SrPdO3 (C2/m), +2% biaxial strain in the (010) plane, other dimensions held / HSE06 / calculated minimum direct band gap 3.335 eV
Sc₂RhPd (Fm3̄m, cubic) / SG4 / mean atomic volume 17 A^3/atom
VRu2Zn (P4/mmm), at 16 GPa / PBEsol+SOC / density of states within about 0.2 eV of the Fermi energy 0.640 states/eV per atom / ⟨vF⟩ 3.561 10⁵ m/s
ZrLiSi (P-6m2) / HISS / mean atomic volume 16 A^3/atom
Mg4SiGeO8 (F-43m) / PBEsol (remark: without LO-TO splitting) / highest phonon wavenumber at q = 0 (without LO–TO splitting) 779 cm-1
Ba₂PbSiSe₆ (C2, monoclinic) / r2SCAN / harmonic average of the effective mass of holes over crystal directions 1.040 mₑ
CdHgS2 (P-4m2), 2 + 2 superlattice / PET-MAD-S 1.6 (machine-learned potential) / mean κ_lat (T = 300 K) 0.930 W/(m·K) / basal-plane (⊥ c) lattice thermal conductivity at room temperature 1.024 W/(m·K) / κph ∥ c at room temperature 0.743 W/(m·K) / mean κ_lat of the monoisotopic crystal at room temperature 0.937 W/(m·K)
Ca₂ZrMnO₆ (Fm3̄m, cubic) / PBEsol+DMFT (remark: not the ground state) / max. long-lived d moment (PM state) 2.911 Bohr magnetons / largest instantaneous d-shell magnetic moment 3.118 Bohr magnetons
Ti₂RhPtSi₂ (P6̄m2, hexagonal), in the unit cell of Ti₂RhPtGa₂ / MS-PBEl / density of states within about 0.2 eV of the Fermi energy 0.607 states/eV per atom
La₂Rh₃Pt (R3̄m, rhombohedral) / r2SCAN / density of states within about 0.2 eV of the Fermi energy 0.540 states/eV per atom / Drude plasma energy ħω_p averaged over directions 3.474 eV / intraband plasma frequency ωp (E ∥ ab) 3.435 eV / intraband plasma frequency ωp (E ∥ c) 3.550 eV / ρ0λ averaged over transport directions 16.12 10⁻¹⁶ Ω m² / product of resistivity and electron mean free path in the ab plane 16.59 10⁻¹⁶ Ω m²
Ir₂AuZn₃ (Cmmm, orthorhombic) / SOGGA / lowest q = 0 optical phonon frequency ν_opt (minus sign if imaginary) 65.38 cm-1
Cu2AlBSe4 (I-4) / vdW-DF3-opt1 / lowest q = 0 optical phonon frequency ν_opt (minus sign if imaginary) 62.95 cm-1